1. InAlO3 in R3c, #161: r²SCAN incompressibility 191 GPa
2. Sc3RuN in Pm-3m, #221: r²SCAN incompressibility 136 GPa
3. CuBe4AlO6 in R-3m, #166: r2SCAN+U incompressibility 211 GPa
4. Pt2TeSe in R3m, #160: r²SCAN incompressibility 56 GPa